Simulation summary

Calculations on La5Ge3 (P63/mcm) with DFT (r2SCAN) yield a volume of 30.7 Å³ per atom.